compound; space group; case; theory; remark; surface energy [J/m2]; expt.
(010) ferroelectric orthorhombic zirconia surface; -; 15.3 Å film; rigid-ion Morse (force field); -; 2.89; ZrO2 (amorphous): mean surface energy = 0.7 J/m² (surface enthalpy, derived from experimental data)
(11-20) ordered GaP0.4As0.6 surface; R3m; 5.9 Å film; PBEsol+D3; doubtful: it includes the strain energy of another functional's geometry; 0.98; -
(0001) hcp zinc surface; -; 4.9 Å film; PBE; -; 0.38; surface energy = 0.575 J/m² (hcp, single crystal, (0001) face, cleavage)
(11-20) NiCuIn surface; P3m1; 6.3 Å film; PBE; doubtful: it includes the strain energy of another functional's geometry; 1.09; -
(11-20) ordered Mg0.75Zn0.25O surface; R-3m; 7.6 Å film; PBE; -; 1.93; -
Ta2NbC3; P-3m1; (10-10) surface, 11.0 Å film; r2SCAN; -; 3.43; -
(0001) β-germanium nitride surface; -; 7.7 Å film; PBE; doubtful: it includes the strain energy of another functional's geometry; 1.95; -
(010) CoAg2Cu surface; C2/m; 5.4 Å film; PBEsol; -; 1.37; -
(100) InAlO3 surface; C2/m; 19.2 Å film; LDA; doubtful: it includes the strain energy of another functional's geometry; 0.75; -
(11-20) AgAl surface; P-6m2; 10.2 Å film; PBEsol; -; 1.06; -
(010) Ga2AlAs3 surface; Imm2; 6.0 Å film; r2SCAN; -; 0.76; -
(11-20) Au2AgSn surface; P-6m2; 4.2 Å film; LDA; -; 0.92; -